{"compound": "AlAs4GaIn3Sb", "space_group": "Cm, No. 8", "method": "evGW0@r²SCAN", "calculated band gap [eV]": 0.7}